DFT results

1. GaN: RPBE highest phonon at Γ with LO-TO splitting 682 cm⁻¹; vs observed: zone-centre LO phonon 735 cm⁻¹ (wurtzite, 298 K)
2. gamma-CuBr in F-43m: revPBE+D3 highest phonon at Γ with LO-TO splitting 169 cm⁻¹, LO phonon at Γ 169 cm⁻¹; vs observed: zone-centre LO phonon 169 cm⁻¹ (from spacing of broad-band emission structure, low temperature, luminescence phonon structure)
3. rock salt EuSe in Fm-3m: vdW-DF-cx (remark: the same as without the splitting, since it is a metal in vdW-DF-cx) highest phonon at Γ with LO-TO splitting 150 cm⁻¹; vs observed: zone-centre LO phonon 189 cm⁻¹ (cubic, 2 K, IR measurement)
4. AlB2-type MgB<sub>2</sub> in P6/mmm: RPBE (remark: the same as without the splitting, since it is a metal in RPBE) highest phonon at Γ with LO-TO splitting 677 cm⁻¹
5. monoclinic AgAuTe<sub>4</sub> in P2/c: vdW-DF2 (remark: the same as without the splitting, since it is a metal in vdW-DF2) highest phonon at Γ with LO-TO splitting 139 cm⁻¹
6. cubic NbC: PBE+D3 (remark: the same as without the splitting, since it is a metal in PBE+D3) highest phonon at Γ with LO-TO splitting 542 cm⁻¹
7. double perovskite Cs2NaFeCl6 in Fm-3m: r²SCAN+rVV10 (remark: with HSE06's ε∞) highest phonon at Γ with LO-TO splitting 304 cm⁻¹
8. zinc blende BP in F-43m: r²SCAN0 highest phonon at Γ with LO-TO splitting 857 cm⁻¹, LO phonon at Γ 857 cm⁻¹; vs observed: zone-centre LO phonon 829 cm⁻¹ (zincblende)
9. orthorhombic NdGaO<sub>3</sub> in Pnma: B3LYP highest phonon at Γ with LO-TO splitting 661 cm⁻¹
10. powellite (CaMoO<sub>4</sub>): r²SCAN, harmonic highest phonon at Γ with LO-TO splitting 916 cm⁻¹
11. kyawthuite (BiSbO<sub>4</sub>): r2SCAN highest phonon at Γ with LO-TO splitting 774 cm⁻¹
12. spinel ZnGa<sub>2</sub>O<sub>4</sub>: r²SCAN+D4 highest phonon at Γ with LO-TO splitting 717 cm⁻¹
13. cubic KI in Fm-3m: revPBE highest phonon at Γ with LO-TO splitting 118 cm⁻¹, LO phonon at Γ 118 cm⁻¹; vs observed: zone-centre LO phonon 139 cm⁻¹ (rock-salt, single crystal, from assignment of second-order Raman spectra)
14. chalcostibite CuSbS<sub>2</sub>: r²SCAN+D4 highest phonon at Γ with LO-TO splitting 349 cm⁻¹
15. InSb: HSEsol highest phonon at Γ with LO-TO splitting 194 cm⁻¹, LO phonon at Γ 194 cm⁻¹; vs observed: zone-centre LO phonon 24.2 meV (zincblende, 300 K)
16. monoclinic Li<sub>3</sub>NiCoMnO<sub>6</sub> in C2: r²SCAN+D3 (remark: with HSE06's ε∞) highest phonon at Γ with LO-TO splitting 712 cm⁻¹
17. monoclinic TiS<sub>3</sub> in P2<sub>1</sub>/m: r²SCAN+rVV10, harmonic highest phonon at Γ with LO-TO splitting 569 cm⁻¹
18. xenotime-type ScPO<sub>4</sub>: LDA highest phonon at Γ with LO-TO splitting 1204 cm⁻¹
19. orthorhombic SrBi<sub>2</sub>Nb<sub>2</sub>O<sub>9</sub> in Cmc2<sub>1</sub>: PBEsol highest phonon at Γ with LO-TO splitting 870 cm⁻¹
20. rock salt LiCl: B3LYP highest phonon at Γ with LO-TO splitting 380 cm⁻¹, LO phonon at Γ 380 cm⁻¹; vs observed: zone-centre LO phonon 398 cm⁻¹ (NaCl type, infrared reflectivity oscillator fit)
21. Rb2ZrF6 in P-3m1: r²SCAN+D4 highest phonon at Γ with LO-TO splitting 585 cm⁻¹
22. 1T-PtS<sub>2</sub> in P-3m1: HSE06+D3 highest phonon at Γ with LO-TO splitting 360 cm⁻¹
23. rock salt KBr: B3LYP highest phonon at Γ with LO-TO splitting 152 cm⁻¹, LO phonon at Γ 152 cm⁻¹; vs observed: zone-centre LO phonon 165 cm⁻¹ (infrared reflectivity oscillator fit)
24. Mn3O4 in I41/amd: HSE06+D3 (remark: D3 may have made this false) highest phonon at Γ with LO-TO splitting 732 cm⁻¹